Calculated properties

Formula & Space group & System & Functional & Mean distance from Ni to its 11 nearest neighbours [Å] \\
\hline
Ag$_{2}$CuNi & No. 65 & 1/1 SL & DFT-PBEsol & 2.642 \\